DFT results

Crystal; Symmetry; Case; Theory; Remark; Result
Ge3Si3N8; Pm, No. 6; -; PBE; -; "distance from nitrogen to the closest atom in its first coordination shell 1.743 Å; d_max from N to its first coordination shell 1.867 Å"
Ga6N5P; Cm, No. 8; -; PBEsol; -; "distance from nitrogen to the closest atom in its first coordination shell 1.943 Å; d_max from N to its first coordination shell 2.032 Å"
WTa5N3; Cm, No. 8; -; r2SCAN; -; "distance from nitrogen to the closest atom in its first coordination shell 2.081 Å; d_max from N to its first coordination shell 2.186 Å"
Rb2N2O3Se2S; Pm; -; PBEsol; -; "distance from nitrogen to the closest atom in its first coordination shell 1.243 Å; d_max from N to its first coordination shell 1.250 Å"
ZnGeN2; R3m, No. 160; at a pressure of 10 GPa; PBEsol; doubtful; distance from nitrogen to the closest atom in its first coordination shell 1.760 Å
In3ScY2N6; C2, No. 5; -; r2SCAN; -; "distance from nitrogen to the closest atom in its first coordination shell 2.282 Å; d_max from N to its first coordination shell 2.455 Å"
In7ScN8; C2/m, No. 12; -; PBE; -; "distance from nitrogen to the closest atom in its first coordination shell 2.288 Å; d_max from N to its first coordination shell 2.370 Å"
Ga2AlBN4; Pm; -; PBEsol; -; "distance from nitrogen to the closest atom in its first coordination shell 1.570 Å; d_max from N to its first coordination shell 1.937 Å"
MoWN3F3; Cm, No. 8; -; PBEsol; -; "distance from nitrogen to the closest atom in its first coordination shell 1.701 Å; d_max from N to its first coordination shell 1.851 Å"
Si5GeN8; Pm, No. 6; -; PBEsol; -; "distance from nitrogen to the closest atom in its first coordination shell 1.724 Å; d_max from N to its first coordination shell 1.844 Å"
Nb2TaHfN4; P2/m, No. 10; -; LDA; -; "distance from nitrogen to the closest atom in its first coordination shell 2.162 Å; d_max from N to its first coordination shell 2.218 Å"
MgZnSi2N4; Pc; -; PBEsol; -; "distance from nitrogen to the closest atom in its first coordination shell 1.736 Å; d_max from N to its first coordination shell 1.765 Å"
InScN2; Cm, No. 8; -; PBE; -; "distance from nitrogen to the closest atom in its first coordination shell 2.105 Å; d_max from N to its first coordination shell 2.205 Å"
MgGeN2; P3m1; +1% biaxial strain in the (0001) plane, other dimensions held; PBEsol; doubtful; distance from nitrogen to the closest atom in its first coordination shell 1.763 Å
Hf2Ti3C2N3; Cm, No. 8; -; PBEsol; -; "distance from nitrogen to the closest atom in its first coordination shell 2.144 Å; d_max from N to its first coordination shell 2.254 Å"